HISS run on Cl_O defect in amorphous InGaZnO₄ with a low mass density of 5.24 g cm⁻³, O site originally coordinated by two Ga at 1.86 and 1.90 Å and two Zn at 2.03 and 2.27 Å (remark: a learned potential made the glass; not checked against measurements; one site in one model; one of its charges may have a lower form; the ion has left its site, so it's more like an interstitial near a neutral vacancy; it settled at another place or with other bonds; includes a lasting rearrangement of the glass; a lower form of another sort isn't counted) finished: (1+/1-) CTL below the CBM = -0.21 eV
HISS run on nitrogen substituting for oxygen in amorphous gallium zinc oxide with Ga:Zn = 1:1, at an O site with original bond lengths of 1.86 and 1.87 Å (Ga–O) and 1.93 Å (Zn–O) (remark: a learned potential made the glass; not checked against measurements, and a related check on crystals missed; one site in one model) finished: (1+/1-) CTL below the CBM = 2.10 eV, (1+/1-) CTL above the VBM = 1.97 eV